Computed values

1. TiSi3C4 in #215: LDA (remark: doubtful: it includes the strain energy of another functional's geometry) energy of mixing from SiC and TiC in the F-43m structure 128.6 meV/atom